DFT results

AgAuS2 (C2/m), ε = +2% along [100], all other strain components zero / r2SCAN+D3(BJ) / lowest optical phonon at the zone centre (negative if imaginary): 40.01 cm⁻¹
RbKCu2Se2 (P-3m1) / optPBE-vdW / volume: 26.1 Å³/atom
Ti2S4Br3Cl (P1) / SCAN / mean electron mass: 2.79 m_e
Mg3Hg2ZnTe6 (P3m1) / PET-MAD-S 1.6 (machine-learned potential) / lowest optical phonon at the zone centre (negative if imaginary): 17.85 cm⁻¹ / mean lattice thermal conductivity at 300 K: 1.990 W/(m K) / lattice thermal conductivity across the c axis at 300 K: 2.369 W/(m K) / lattice thermal conductivity along the c axis at 300 K: 1.232 W/(m K) / mean lattice thermal conductivity at 300 K with a single isotope of each element: 2.030 W/(m K)
PdNi2InSb (P3m1), 7.5 GPa / PBEsol+DMFT / calculated band gap: 0.00 eV
CaH4S2Br2 (C2/m) / r2SCAN meta-GGA / energy of formation: -0.89 eV/atom
LaYTa2O8 (P2), ε_biax = +2.4% in the (001) plane / r2SCAN meta-GGA / static permittivity: 23.0
BaSr3Bi2In2S10 (Cm) / DFT (PBEsol) / bulk modulus: 46 GPa
CsCuF5 (Immm) / HISS / volume: 16.8 Å³/atom
CaSc2Au3 (P4/mmm) / rSCAN / energy of formation: -0.85 eV/atom
MgMoSe4 (C2/c), -1.5% biaxial strain in the (010) plane / r2SCAN+rVV10 (remark: without LO-TO splitting) / top optical phonon: 330 cm-1
Cs2GeF2Cl4 (I4/mmm), 1 GPa / HISS / calculated band gap: 5.08 eV
Ga3PAs2 (I-4m2), ε_biax = +2.4% in the (001) plane / r2SCAN meta-GGA / lowest optical phonon at the zone centre (negative if imaginary): 85.90 cm⁻¹ / mean lattice thermal conductivity at 300 K: 32.41 W/(m K) / lattice thermal conductivity across the c axis at 300 K: 36.19 W/(m K) / mean lattice thermal conductivity at 300 K with a single isotope of each element: 33.16 W/(m K)
Ir2CuAl (P4mm) / DFT (PBEsol) / density of states within about 0.2 eV of the Fermi level: 0.762 states/eV per atom / mean Fermi velocity: 3.461 10⁵ m/s / shear modulus (Hill average): 101.0 GPa / Young's modulus (Hill average): 266.5 GPa / elastic constant C11: 349.6 GPa / elastic constant C12: 181.3 GPa
La2NiSb (Amm2) / r2SCAN meta-GGA / density of states within about 0.2 eV of the Fermi level: 0.886 states/eV per atom / mean Fermi velocity: 2.231 10⁵ m/s
Pt5Cd (P4/mmm) / vdW-DF-C09 (remark: without LO-TO splitting) / top optical phonon: 192 cm-1
Ta2NbC3 (Amm2) / DFT (PBEsol) / volume: 11.3 Å³/atom
Cu3In (I4/mmm) / r2SCAN meta-GGA / volume: 13.8 Å³/atom
Sr2Ca2Mg2AsP3 (Cm), +1.5% shear deformation between [001] and [010] / HSE06 hybrid DFT / mean distance to the nearest neighbour: 2.760 Å / shortest distance from Sr to its first shell of neighbours: 3.103 Å / longest distance from Sr to its first shell of neighbours: 3.242 Å
In3NAsSb (P3m1), ε = +1% along [1-100], all other strain components zero / TM / calculated band gap: 0.00 eV
cubic perovskite SrSiO3, 10 GPa / BLYP / static permittivity: 21.7; vs experiment: SrSiO3 (C2/c) at ambient pressure: static permittivity 7 (approximate value)
TaNi2Al (Fm-3m), ε_biax = -0.5% in the (001) plane / EAM (force field) / volume: 13.7 Å³/atom
Ag2Al2Se2TeS (P1) / DFT (PBEsol) / longitudinal speed of sound in a polycrystal: 3.640 km/s / transverse speed of sound in a polycrystal: 1.834 km/s / elastic Debye temperature: 211.2 K
Zr3Pd (Pm-3n) / DFT-LDA / calculated band gap: 0.00 eV